Calculated properties

When the reaction Ga* + F* + Sn(acac)2(g) → Ga(acac)* + SnF(acac)(g) at a top Ga atom (originally bonded to 5 F) on GaF3 in the amorphous phase (simulation cell with a 1.39 nm² cross-section parallel to the surface) is calculated with RPBE//r2SCAN+rVV10 (remark: not checked against measurements; one site of one small amorphous model), the ΔE of ligand uptake is -0.86 eV. When the reaction Zr* + F* + Hacac(g) → Zr(acac)* + HF(g) at a top Zr atom (originally bonded to 6 F) on amorphous ZrF4 (1.39 nm² cell) is calculated with HSE06-D3(BJ)//r2SCAN+rVV10 (remark: not checked against measurements; one site of one small amorphous model), the ΔE of ligand uptake is -0.71 eV. We ran HSE06-D3(BJ)//r2SCAN+rVV10 on the reaction In* + F* + HI(g) → InI* + HF(g) at a top In atom (originally bonded to 6 F) on InF3(01-12) slab (simulation cell with a 1.17 nm² cross-section parallel to the surface) (remark: not checked against measurements) and found that its ΔE of ligand uptake is -0.82 eV. We ran rev-vdW-DF2//r2SCAN+rVV10 on the reaction Zr(acac)* + Hacac(g) → Zr(acac)2* + H* (on O) at a top Zr atom (originally bonded to 6 O) on unmodified (-111) face of monoclinic-phase ZrO2 (simulation cell with a 1.33 nm² cross-section parallel to the surface) (remark: not checked against measurements; a state may be metastable; crowded by its periodic images) and found that its ΔE of ligand uptake is -1.82 eV. When the reaction Al(hfac)* + F* + Hhfac(g) → Al(hfac)2* + HF(g) at the added Al atom (originally bonded to 5 F) on alpha-AlF3 (01-12) slab with one surplus AlF3 formula unit on the surface (simulation cell with a 1.92 nm² cross-section parallel to the surface) is calculated with r2SCAN+rVV10 (remark: not checked against measurements; a state may be metastable; crowded by its periodic images), the ΔE of ligand uptake is -0.90 eV. We ran r2SCAN+rVV10 on the reaction Si* + F* + CF3COOH(g) → Si(CF3COO)* + HF(g) at a top Si atom (originally bonded to 3 O and 1 F) on α-cristobalite SiO2(101) with 4.9 F per nm² (1.63 nm² cell) (remark: not checked against measurements) and found that its ΔE of ligand uptake is 0.55 eV. When the reaction Al* + F* + SiH4(g) → AlH* + SiH3F(g) at a top Al atom (originally bonded to 3 F and 3 O) on surface-fluorinated α-Al2O3(0001), 10.2 F nm⁻² (on a reconstructed surface, cell area 1.37 nm²) is calculated with ωB97M-V//r2SCAN+rVV10 (remark: not checked against measurements; a state may be metastable; the starting site has a lower form; the surface has many rebuilt forms, and lower ones may exist), the ΔE of ligand uptake is 0.65 eV. When the reaction Zn(CH3CN)* + CH3CN(g) → Zn(CH3CN)2* at a top Zn atom (originally bonded to 4 F and 1 O) on fluorinated (10-10)-oriented wurtzite ZnO, fluorine areal density 11.9×10¹⁴ cm⁻² (simulation cell with a 1.34 nm² cross-section parallel to the surface) is calculated with RPBE//r2SCAN+rVV10 (remark: not checked against measurements; the surface is metastable, as it has a lower form), the ΔE of ligand uptake is 0.22 eV. When the reaction Hf* + Cl* + iPrOH(g) → Hf(OiPr)* + HCl(g) at a top Hf atom (originally bonded to 4 O and 3 Cl) on surface-chlorinated monoclinic HfO2(-111) (Cl coverage: 9.2 atoms/nm²) (simulation cell with a 1.31 nm² cross-section parallel to the surface) is calculated with rev-vdW-DF2//r2SCAN+rVV10 (remark: not checked against measurements; a state may be metastable; includes the strain of a crowded layer; may include a rearrangement of the surface), the ΔE of ligand uptake is -0.72 eV. We ran r2SCAN+rVV10 on the reaction Al* + F* + H(Me2amd)(g) → Al(Me2amd)* + HF(g) (Me2amd = N,N'-dimethylacetamidinate) at a top Al atom (originally bonded to 4 F and 2 O) on AlOF in the amorphous phase (on a reconstructed surface, cell area 1.39 nm²) (remark: not checked against measurements; one site of one small amorphous model) and found that its ΔE of ligand uptake is -0.38 eV. When the reaction La(OCH3)2* + CH3OH(g) → La(OCH3)3* + H* (on O) at a top La atom (originally bonded to 6 O) on bare (0001) surface of hexagonal La2O3 (simulation cell with a 1.20 nm² cross-section parallel to the surface) is calculated with RPBE//r2SCAN+rVV10 (remark: not checked against measurements), the ΔE of ligand uptake is -0.79 eV. When the reaction Ni* + F* + CH4(g) → Ni(CH3)* + HF(g) at a top Ni atom (originally bonded to 5 F) on NiF2(110) slab (simulation cell with a 1.20 nm² cross-section parallel to the surface) is calculated with RPBE//r2SCAN+rVV10 (remark: not checked against measurements), the ΔE of ligand uptake is 2.00 eV. When the reaction Mg* + F* + HCOOH(g) → Mg(HCOO)* + HF(g) at a top Mg atom (originally bonded to 5 F) on MgF2(110) slab (simulation cell with a 1.58 nm² cross-section parallel to the surface) is calculated with r2SCAN+rVV10 (remark: not checked against measurements), the ΔE of ligand uptake is -0.38 eV. When the reaction Co(CH3CN)* + CH3CN(g) → Co(CH3CN)2* at a top Co atom (originally bonded to 5 Cl) on CoCl2(10-14) slab (simulation cell with a 1.49 nm² cross-section parallel to the surface) is calculated with ωB97M-V//r2SCAN+rVV10 (remark: not checked against measurements), the ΔE of ligand uptake is -0.59 eV. We ran rev-vdW-DF2//r2SCAN+rVV10 on the reaction Y* + pyridine(g) → Y(py)* (py = pyridine) at a top Y atom (originally bonded to 8 F) on YF3(010) slab (simulation cell with a 1.66 nm² cross-section parallel to the surface) (remark: not checked against measurements) and found that its ΔE of ligand uptake is -1.00 eV. When the reaction Ag* + SMe2(g) → Ag(SMe2)* at a top Ag atom (originally bonded to 4 Cl) on AgCl(100) slab (simulation cell with a 1.81 nm² cross-section parallel to the surface) is calculated with ωB97M-V//r2SCAN+rVV10 (remark: not checked against measurements; the whole slab distorted, so it may not be the real surface), the ΔE of ligand uptake is -0.88 eV. When the reaction Zn(CO)* + CO(g) → Zn(CO)2* at a top Zn atom (originally bonded to 5 F) on ZnF2(110) slab (simulation cell with a 1.65 nm² cross-section parallel to the surface) is calculated with r2SCAN+rVV10 (remark: not checked against measurements; a state may be metastable), the ΔE of ligand uptake is 0.90 eV. When the reaction Hf(OCH3)3* + F* + Si(CH3)3(OCH3)(g) → Hf(OCH3)4* + SiF(CH3)3(g) at a top Hf atom (originally bonded to 6 F) on HfF4(100) slab (simulation cell with a 1.52 nm² cross-section parallel to the surface) is calculated with ωB97M-V//r2SCAN+rVV10 (remark: not checked against measurements; a state may be metastable), the ΔE of ligand uptake is 0.06 eV. We ran ωB97M-V//r2SCAN+rVV10 on the reaction Hf(C2H5)2* + F* + Zn(C2H5)2(g) → Hf(C2H5)3* + ZnF(C2H5)(g) at a top Hf atom (originally bonded to 6 F) on HfF4 in the amorphous phase (simulation cell with a 1.39 nm² cross-section parallel to the surface) (remark: not checked against measurements; one site of one small amorphous model) and found that its ΔE of ligand uptake is 1.58 eV. We ran r2SCAN+rVV10 on the reaction Sn(CH3)3* + F* + Al(CH3)3(g) → Sn(CH3)4* + AlF(CH3)2(g) at a top Sn atom (originally bonded to 6 F) on SnF4(001) (1.65 nm² cell) (remark: not checked against measurements; a state is an ion pair, not a neutral adsorbed molecule; a state may be metastable) and found that its ΔE of ligand uptake is -0.76 eV. When the reaction NiBr* + Cl* + HBr(g) → NiBr2* + HCl(g) at a top Ni atom (originally bonded to 5 Cl) on NiCl2(10-14) slab (simulation cell with a 1.44 nm² cross-section parallel to the surface) is calculated with RPBE//r2SCAN+rVV10 (remark: not checked against measurements), the ΔE of ligand uptake is -0.09 eV. When the reaction Sc(Me2amd)* + F* + H(Me2amd)(g) → Sc(Me2amd)2* + HF(g) (Me2amd = N,N'-dimethylacetamidinate) at a top Sc atom (originally bonded to 5 F) on 5-coordinated surface site of ScF3 (100) (simulation cell with a 1.62 nm² cross-section parallel to the surface) is calculated with HSE06-D3(BJ)//r2SCAN+rVV10 (remark: not checked against measurements; a state may be metastable; crowded by its periodic images), the ΔE of ligand uptake is 1.44 eV.